DFT results

| formula | symmetry | theory | D(E_F) [per eV per atom] |
|---|---|---|---|
| Ca2 Cu3 Ga4 Ir1 | P-4m2, No. 115 | r2SCAN | 0.36 |
| Bi4 Pd1 Pt2 | C2/m, No. 12 | r2SCAN+rVV10 | 0.47 |
| Ba3Ca12Mg | P4/mmm | r2SCAN | 1.11 |
| La2 Pd1 Sn1 | Amm2, No. 38 | r2SCAN | 0.41 |
| MnFe2Ge2 | Pmma | r2SCAN | 0.45 |
| Ge1 Ir5 Ti6 | C2/m, No. 12 | r2SCAN | 0.45 |
| Mn4Pd7Pt | P-1 | r2SCAN | 0.41 |
| Al1 Cu1 Pd1 Sc1 | F-43m, No. 216 | r2SCAN | 0.49 |
| Ag2 Au4 Zn5 | C2/m, No. 12 | r2SCAN | 0.27 |
| PdPtZn6 | P4/mmm | r2SCAN | 0.27 |
| F6 Y1 Zn1 | Fm-3m, No. 225 | r2SCAN | 0.32 |
| B2 Ir5 Mg2 W1 | P4/mbm, No. 127 | r2SCAN | 0.18 |
| Ag1 Al3 La2 Zn4 | P-4m2, No. 115 | r2SCAN | 0.39 |
| Pd1 S5 Y7 | Cmcm, No. 63 | r2SCAN | 0.44 |
| Cr1 Mo2 V1 | F-43m, No. 216 | r2SCAN | 0.52 |
| Cu1 La1 Zn1 | Pnma, No. 62 | r2SCAN | 0.57 |
| Au3 Ga1 La2 Zn4 | P-4m2, No. 115 | r2SCAN | 0.61 |
| Ag2 La1 Mg2 | I4/mmm, No. 139 | r2SCAN | 0.73 |
| Cu1 Ge2 Pt7 | I4/mmm, No. 139 | r2SCAN | 0.54 |
| VIr3Al2 | P4/mmm | r2SCAN | 0.28 |
| S1 Sn2 Te1 | R-3m, No. 166 | r2SCAN+rVV10 | 0.008 |
| B6 Ru1 Tm2 | Pbam, No. 55 | r2SCAN | 0.085 |
| TiRhAl | P63/mmc | r2SCAN | 0.42 |
| Ag2 Ba1 Si1 Te4 | I222, No. 23 | r2SCAN+rVV10 | 0.019 |